cubic BAs, Sb dopant on a B site, net spin 0 μB at charge +2 and 1 μB at charge +1
functional: HSE06
mass-weighted lattice relaxation ΔQ between the +2 and +1 charge states: 0.78 amu^½ Å
largest shift in atomic position between the relaxed +2 and +1 charge states: 0.04 Å

interstitial O near the HfSiO4/Si(001) interface, 0.5 Å into the Si from interface 2, the lower (001) face of Si against HfSiO4, bonded to 3 Si at charge +2, bonded to 2 Si at charge -2
functional: HSE06
remark: one site in one model; one charge is only metastable; not converged with the cell's size; its depth differs with its charge; this method missed its lab check; includes rebonding
1D configuration coordinate offset ΔQ, charge states +2/0: 23.5 amu^½ Å

O vacancy near the interface of amorphous HfO2 on one-layer WS2, 5.2 Å into the amorphous HfO2 from interface 1, at a site bonded to 4 Hf
functional: HSE06+D3(BJ)
remark: one site in one model; one charge is only metastable; includes a wider rearrangement of the stack; not converged with the cell's size; a lower structure may be missing; this method missed its lab check; includes rebonding
1D configuration coordinate offset ΔQ, charge states +2/0: 34.8 amu^½ Å

O_i in the interface region of Al2O3 on Ga-terminated GaAs(001), 1.0 Å into the amorphous Al2O3 from interface 2, the lower cation-terminated (001) face of GaAs against Al2O3, bonded to 1 Al + 2 Ga at charge +2, bonded to 1 Al + 2 Ga at charge -2
functional: HSE06
remark: one site in one model; includes a wider rearrangement of the stack; the defect moves or rebonds away from this site; not converged with the cell's size; this method missed its lab check; includes rebonding
1D configuration coordinate offset ΔQ, charge states 0/-2: 27.0 amu^½ Å

α-quartz GeO2 (P3121), Mg on Ge's site, net spin 0 μB at charge 0 and 1 μB at charge -1, in a metastable form at charge -1
functional: r²SCAN
remark: it has rearranged away from the named sites
mass-weighted lattice relaxation ΔQ between the 0 and -1 charge states: 6.05 amu^½ Å
largest shift in atomic position between the relaxed 0 and -1 charge states: 0.78 Å

HfZrO4 (Pc), missing O atom complexed with a missing O atom, on the O site with 2 Hf + 1 Zr neighbours at a mean 2.11 Å and the O site with 2 Hf + 2 Zr neighbours at a mean 2.19 Å, net spin 0 μB at charge -2 and 1 μB at charge -3
functional: HSE06
remark: one charge is never the lowest (negative U)
mass-weighted lattice relaxation ΔQ between the -2 and -3 charge states: 2.40 amu^½ Å
largest shift in atomic position between the relaxed -2 and -3 charge states: 0.14 Å

interstitial H near the interface of Si3N4 on Si(111), 0.6 Å into the amorphous Si3N4 from interface 1, bonded to 1 N at charge +1, bonded to 1 Si at charge -1
functional: HSE06
remark: one site in one model; this method missed its lab check; includes rebonding
1D configuration coordinate offset ΔQ, charge states +1/-1: 5.2 amu^½ Å

rutile TiO2 (P42/mnm), Re on Ti's site, net spin 3 μB at charge 0 and 4 μB at charge -1
functional: DD-r²SCAN
remark: the spin is unsure; depends on the cell's size
mass-weighted lattice relaxation ΔQ between the 0 and -1 charge states: 1.76 amu^½ Å
largest shift in atomic position between the relaxed 0 and -1 charge states: 0.08 Å